Calculated properties

| crystal | system | functional | remark | log10(equilibrium coverage) of the molecularly adsorbed species at 250 °C, as a fraction of sites and with reactions neglected |
|---|---|---|---|---|
| amorphous SiO$_2$ with 4.1 OH/nm² | tetrakis(dimethylamido)titanium adsorbed on a full inhibitor layer of acetic acid (bound by AcOH + OH* → C2H3O2* + H2O; 3.4 per nm²), 1.45 nm² cell, gas at 10 Pa | transition-state theory on optB88-vdW//r2SCAN+rVV10 | not checked against measurements; one patch of a glass that a learned potential made; the slab has a lower form; with estimated vibrations | -6.3 |